DFT results

gas-phase dissociative ionization e⁻ + Zr(OEt)2 → Zr(OEt)⁺ + OEt + 2 e⁻ / B2GP-PLYP-D3(BJ)//ωB97X-D3(BJ) (remark: not checked against measurements; a ground state's spin is unsure; a structure keeps a stray imaginary mode) / E_th (thermochemical, 0 K) 10.78 eV
reaction CF3CH2OCF2CHF2(g) + e⁻ → CF3CH2OCF2(g) + CHF2⁺(g) + 2e⁻, parent molecule: 1,1,2,2-tetrafluoroethyl 2,2,2-trifluoroethyl ether / PBE0-D3(BJ)//ωB97X-D3(BJ) / E_th (thermochemical, 0 K) 12.57 eV
ZrF3 + Cl⁻ channel of DEA to gaseous ZrF3Cl / CCSD(T)//ωB97X-D3(BJ) (remark: not checked against measurements) / E_th (thermochemical, 0 K) 1.56 eV
gas-phase dissociative electron attachment e⁻ + InMe2(NH2) → InMe2 + NH2⁻ / ωB97M-V//ωB97X-D3(BJ) (remark: not checked against measurements) / E_th (thermochemical, 0 K) 2.63 eV
gas-phase dissociative ionization e⁻ + SnH2(NHMe2) → SnH2⁺ (as loosely held pieces) + HNMe2 + 2 e⁻ / PBE0-D3(BJ)//ωB97X-D3(BJ) (remark: not checked against measurements) / E_th (thermochemical, 0 K) 8.82 eV
reaction B2(OH)4(g) + e⁻ → HOBB(OH)2(g) + OH⁺(g) + 2e⁻, parent molecule: tetrahydroxydiboron / r2SCAN-D4//ωB97X-D3(BJ) (remark: not checked against measurements) / E_th (thermochemical, 0 K) 19.05 eV
dissociative ionization of gas-phase PtCl4 by electron impact to give PtCl3⁺ + Cl + 2e⁻ / ωB97M-V//ωB97X-D3(BJ) (remark: not checked against measurements) / E_th (thermochemical, 0 K) 11.71 eV
dissociative electron attachment to gas-phase GaH2(NH2) forming NH2⁻ and GaH2 / B2GP-PLYP-D3(BJ)//ωB97X-D3(BJ) (remark: not checked against measurements) / E_th (thermochemical, 0 K) 3.35 eV
the gas-phase dissociative electron attachment e⁻ + 1,2,4,5-C6H2F4 → C6H2F3 (SMILES Fc1[c]cc(F)c(F)c1) + F⁻, parent molecule: 1,2,4,5-tetrafluorobenzene / PBE0-D3(BJ)//ωB97X-D3(BJ) (remark: not checked against measurements) / E_th (thermochemical, 0 K) 2.04 eV
the gas-phase dissociative ionization e⁻ + Ni(CO)2(N2) → Ni(CO)(N2) + CO⁺ + 2 e⁻ / r2SCAN-D4//ωB97X-D3(BJ) (remark: not checked against measurements) / E_th (thermochemical, 0 K) 15.53 eV
gas-phase dissociative ionization e⁻ + GeCl2(NMe3) → GeCl2 + NMe3⁺ + 2 e⁻ / B2GP-PLYP-D3(BJ)//ωB97X-D3(BJ) (remark: not checked against measurements) / E_th (thermochemical, 0 K) 8.94 eV
dissociative ionization of gas-phase AlCl(NH3) by electron impact to give Al(NH3)⁺ + Cl + 2e⁻ / ωB97M-V//ωB97X-D3(BJ) (remark: not checked against measurements) / E_th (thermochemical, 0 K) 9.98 eV
the gas-phase dissociative electron attachment e⁻ + InCl2(OSiMe3) → InCl2⁻ + OSiMe3 / r2SCAN-D4//ωB97X-D3(BJ) (remark: not checked against measurements) / E_th (thermochemical, 0 K) 0.26 eV
gas-phase dissociative electron attachment e⁻ + SnMe3(dmp) → SnMe2(dmp) + CH3⁻, dmp: 3-dimethylaminopropyl / PBE0-D3(BJ)//ωB97X-D3(BJ) (remark: not checked against measurements) / E_th (thermochemical, 0 K) 2.87 eV
gas-phase electron-impact dissociative ionization SO2H2 + e⁻ → H⁺ + HSO2 + 2e⁻ / CCSD(T)//ωB97X-D3(BJ) (remark: not checked against measurements) / E_th (thermochemical, 0 K) 16.61 eV
gas-phase dissociative ionization e⁻ + TiEtCl3 → TiCl3⁺ + C2H5 + 2 e⁻ / r2SCAN-D4//ωB97X-D3(BJ) (remark: not checked against measurements) / E_th (thermochemical, 0 K) 10.83 eV